First-principles data

compound  symmetry  case  theory  calculated band-gap energy [eV]  observed
SeTe3W2  P3m1  ε_biax = -0.8% in the (0001) plane  HSE06@PBE  1.02  -
anatase hafnium oxide  -  -  LDA (VWN)  4.29  HfO2 (phase not stated): band gap 5.6 eV (approximate, gate dielectric)
cubic SrSnO3  Pm-3m  -  HSE06@PBE  3.18  SrSnO3 (perovskite, Pnma): optical gap 4.06 eV
ThGeSe  I4/mmm  -2.4% uniaxial strain along [100]  WC  0.00  -
Ag2Pt  Fm-3m  -  HSEsol  0.00  -
Ge3Si5  Cm  -  GW (G₀W₀@PBE)  0.99  -
C5SnN8  I-4  -  PBE0@PBE  2.82  -
rhombohedral BiFeO3  R3c  at 1.5 GPa  DFT (r2SCAN)  1.84  -